Computed values

PBE+U gives Li3 Na3 Ni1 O4 (No. 186) an energy of formation of -1.61 eV per atom.
DFT-PBE gives Al10 Mo1 W1 (No. 149) an energy of formation of -0.20 eV per atom.
PET-OMat-S (machine-learned potential) gives SnPb2Sb2Te6 (R3m) (remark: doubtful: it includes the strain energy of another functional's geometry) an energy of formation of -0.21 eV per atom.
DFT-PBE gives Si2 Ti1 W1 (No. 26) an energy of formation of -0.37 eV per atom.
DFT (r2SCAN) predicts that Ni2 Pd1 (No. 71) (spins ferromagnetic) (remark: doubtful: it includes the strain energy of another functional's geometry) has an energy of formation of 0.04 eV per atom.
SevenNet-0 (machine-learned potential) predicts that C1 Cr1 N1 Ta1 (No. 25) has an energy of formation of -0.30 eV per atom.
TPSS gives Cd1 Hg1 Se1 Te1 (No. 119) (remark: doubtful: it includes the strain energy of another functional's geometry) an energy of formation of -0.31 eV per atom.
PET-OMat-S (machine-learned potential) predicts that TaSi4C5 (Cm) has an energy of formation of -0.11 eV per atom.
PBE+D3(BJ) predicts that TiReS3Te (P3m1) has an energy of formation of -0.64 eV per atom.
DFT (LDA) predicts that Ag5 In3 Sb4 (No. 25) has an energy of formation of 0.10 eV per atom.
vdW-DF-C09 gives Al1 B1 P2 (No. 160) (remark: doubtful: it includes the strain energy of another functional's geometry) an energy of formation of -0.21 eV per atom.
DFT (LDA) predicts that Cr2 I2 O1 Se1 (No. 25) (remark: doubtful: it includes the strain energy of another functional's geometry) has an energy of formation of -0.66 eV per atom.
DFT (r2SCAN) predicts that wurtzite SiGe (P63mc) (remark: doubtful: it includes the strain energy of another functional's geometry) has an energy of formation of 0.04 eV per atom.
DFT-PBEsol gives Al1 Hf2 Nb1 O8 (No. 35) an energy of formation of -3.24 eV per atom.
DFT (LDA) gives B2 Co1 Pd1 (No. 31) (remark: doubtful: it includes the strain energy of another functional's geometry) an energy of formation of -0.22 eV per atom.
DFT (r2SCAN) gives a nanosheet of Sb1 Sc1 Se1 Te2 (remark: doubtful: it includes the strain energy of another functional's geometry) an energy of formation of -0.84 eV per atom.
DFT-PBE gives Hf1 Si2 V1 (No. 31) (remark: doubtful: it includes the strain energy of another functional's geometry) an energy of formation of -0.56 eV per atom.
MACE-MPA-0 (machine-learned potential) predicts that Ba1 O6 Sr1 Ti1 Zr1 (No. 216) has an energy of formation of -3.31 eV per atom.
TPSS predicts that Hf2TaNbN4 (P-6m2) (P-6m2 order with 20% unlike pairs) (remark: doubtful: it includes the strain energy of another functional's geometry) has an energy of formation of -1.44 eV per atom.
MACE-MPA-0 (machine-learned potential) gives Al1 As2 B2 P1 (No. 156) an energy of formation of -0.05 eV per atom.
DFT-PBEsol predicts that B8 Cr1 Fe1 (No. 10) has an energy of formation of -0.29 eV per atom.
rev-vdW-DF2 predicts that WMo3S8 (Pmm2) has an energy of formation of -1.03 eV per atom.
PET-OMAD-S (machine-learned potential) gives ZrTi2NbSi8 (Pm) an energy of formation of -0.65 eV per atom.
DFT (r2SCAN) predicts that Hf1 Mo1 O8 Ti2 (No. 65) has an energy of formation of -3.07 eV per atom.
rev-vdW-DF2 gives SnGeO2 (Cmc21) an energy of formation of -1.26 eV per atom.
PW91 predicts that O6 Si2 Zr1 (No. 21) (remark: doubtful: it includes the strain energy of another functional's geometry) has an energy of formation of -2.93 eV per atom.
revPBE predicts that ScGaAl2N4 (Pm) (remark: doubtful: it includes the strain energy of another functional's geometry) has an energy of formation of -0.97 eV per atom.
DFT-PBE gives As1 Ni2 P1 Se6 (No. 8) (remark: doubtful: it includes the strain energy of another functional's geometry) an energy of formation of -0.12 eV per atom.
DFT (LDA) predicts that O4 Si1 Sn1 (No. 3) (remark: doubtful: it includes the strain energy of another functional's geometry) has an energy of formation of -2.33 eV per atom.
DFT (r2SCAN) predicts that Ge4 Si1 Sn2 Zr1 (No. 8) (Cm order with 0% unlike pairs) has an energy of formation of 0.08 eV per atom.
PET-OMat-S (machine-learned potential) predicts that a nanosheet of Bi2 Sn1 Te4 has an energy of formation of -0.25 eV per atom.
DFT (r2SCAN) gives Ga5 In5 La2 Ni1 (No. 119) (remark: doubtful: it includes the strain energy of another functional's geometry) an energy of formation of -0.36 eV per atom.